DFT results

Calculations on Rb2KMn2F7 (space group I4/mmm) with r2SCAN+U yield a magnetization M of 0.00 Bohr magnetons per atom.
With r2SCAN, we obtain for Ge2MgSe3 (space group Immm) an atomic volume of 21.9 Å^3/atom.
With r2SCAN, we obtain for CrCuGa2Rh4 (space group P4/mmm) a plasma frequency ωp of 2.99 eV, a r.m.s. Fermi speed of 3.53 ×10⁵ m/s, a λ × ρ0 of 21.2 ×10⁻¹⁶ Ω m², an ωp,min of 2.99 eV, a maximum Drude plasma frequency of 3.00 eV and a ρ0λ along the best axis of 19.7 ×10⁻¹⁶ Ω m².
Calculations on F6MnRb4 (space group R-3c) with r2SCAN+U yield an energy offset ΔE to the next same-spin valence band of 0.00 eV and an energy offset to the valence-band maximum of the other spin channel of 2.79 eV.